Calculated properties

Formula  Case  Functional  Remark  E_TS(covered) − E_TS(clean), both relative to the gas phase [eV]
reaction cyclo[C(CHC)CHCHCHCH]* → CHCHCHC(CH)CHC* on Ru(0001) precovered with 3.9 O per nm²  1.02 nm² cell  optB88-vdW//rev-vdW-DF2  the same calculation in rev-vdW-DF2 missed its lab check on clean surfaces' barriers  0.87